When TaNbTe5Se3 (P1) is calculated with PBE (remark: doubtful: it includes the strain energy of another functional's geometry), the ΔE_mix vs. P422 TaNbTe8 and P422 TaNbSe8 is -0.738 meV/atom.